Task: estimate the r²SCAN-L result for PbZnSSe (P63mc).
Answer: effective mass of electrons 0.33 mₑ

Q: What does PBEsol+D3(BJ) give for BaBi2O6 (P-31m)?
A: The effective mass of electrons is 0.42 mₑ.

Task: estimate the HISS+SOC result for trigonal ordered CdBe2S1.5Se1.5 (P3m1, no. 156).
Answer: effective mass of electrons 0.33 mₑ

Q: What does r²SCAN+rVV10 give for trigonal K3HCl2 (P-3m1, no. 164)?
A: The effective mass of electrons is 0.48 mₑ.

Q: What does mBJ give for orthorhombic InAsO4 (Cmcm, no. 63)?
A: The effective mass of electrons is 0.40 mₑ.

Task: estimate the DFT-PBEsol result for rhombohedral K2H6SiO6 (R-3, no. 148).
Answer: effective mass of electrons 0.43 mₑ

Q: What does DFT (LDA) give for rhombohedral HfBi2CdO6 (R3, no. 146)?
A: The effective mass of electrons is 0.90 mₑ.

Q: What does PBEsol+D3(BJ) give for HgZn4Se4Te (Imm2)?
A: The effective mass of electrons is 0.07 mₑ.

Task: estimate the mTASK result for tetragonal SnSbO2I (I4mm, no. 107).
Answer: effective mass of electrons 0.33 mₑ

Q: What does DFT-r2SCAN give for rhombohedral ordered Cs0.5K0.5NbO3 (R3m, no. 160)?
A: The effective mass of electrons is 1.49 mₑ.

Task: estimate the LAK result for MgCdPbSiPAs3 (P1).
Answer: effective mass of electrons 0.08 mₑ

Q: What does DFT-PBEsol give for monoclinic SnLiCsBr2Cl4 (C2, no. 5)?
A: The effective mass of electrons is 0.97 mₑ.

Task: estimate the optB88-vdW result for triclinic WCaSeO3 (P1, no. 1).
Answer: effective mass of electrons 2.27 mₑ

Task: estimate the DFT-r2SCAN result for trigonal Zn5CaTe6 (P3m1, no. 156).
Answer: effective mass of electrons 0.13 mₑ

Task: estimate the r²SCAN+rVV10 result for trigonal Sc2Se3 (P-3m1, no. 164).
Answer: effective mass of electrons 0.59 mₑ

Q: What does DFT-PBEsol give for tetragonal CdCs2O2 (I4/mmm, no. 139)?
A: The effective mass of electrons is 0.63 mₑ.

Task: estimate the DFT-r2SCAN result for orthorhombic Cu2BaGeSe4 (I222, no. 23).
Answer: effective mass of electrons 0.38 mₑ

Q: What does r²SCAN+D3(BJ)-ATM give for monoclinic LuYLa2O6 (P21/c, no. 14)?
A: The effective mass of electrons is 2.23 mₑ.

Task: estimate the DFT (LDA) result for monoclinic Rb2Cs2HFBr2 (P2/m, no. 10).
Answer: effective mass of electrons 1.10 mₑ

Q: What does DFT-PBEsol give for tetragonal In2BP3 (I-4m2, no. 119) (remark: doubtful)?
A: The effective mass of electrons is 0.29 mₑ.

Task: estimate the vdW-DF2 result for rhombohedral ordered CaHg0.5Zn0.5Te2 (R3m, no. 160) (remark: doubtful: the gap is so narrow that the bands may be inverted).
Answer: effective mass of electrons 0.06 mₑ

Task: estimate the DFT-r2SCAN result for Na2HgSnSe2S2 (C2).
Answer: effective mass of electrons 0.27 mₑ

Task: estimate the AK13 result for rhombohedral B7NAs6 (R3, no. 146).
Answer: effective mass of electrons 0.35 mₑ

Task: estimate the rev-vdW-DF2 result for orthorhombic Tl2BaSe4 (Cccm, no. 66).
Answer: effective mass of electrons 0.33 mₑ

Task: estimate the DFT-r2SCAN result for monoclinic ordered In0.5Al0.5Se (C2/c, no. 15).
Answer: effective mass of electrons 0.26 mₑ

Task: estimate the HISS result for tetragonal HgCuAgSiS4 (I-4, no. 82).
Answer: effective mass of electrons 0.23 mₑ

Q: What does DFT (LDA) give for cubic AuBa2P (Fm-3m, no. 225)?
A: The effective mass of electrons is 0.11 mₑ.

Task: estimate the DFT-r2SCAN result for Ca3Zn3Bi2SbH3 (R3).
Answer: effective mass of electrons 0.23 mₑ

Task: estimate the DFT (LDA) result for monoclinic CdBeGeS2O2 (C2, no. 5).
Answer: effective mass of electrons 0.24 mₑ

Q: What does DFT-r2SCAN give for orthorhombic Na3H2F (Immm, no. 71)?
A: The effective mass of electrons is 0.53 mₑ.

Q: What does DFT-PBEsol give for tetragonal Pt4Ti2HfP4 (I-42m, no. 121)?
A: The effective mass of electrons is 0.66 mₑ.

Task: estimate the DFT-r2SCAN result for tetragonal Ag4LiBr5 (I4/m, no. 87).
Answer: effective mass of electrons 0.25 mₑ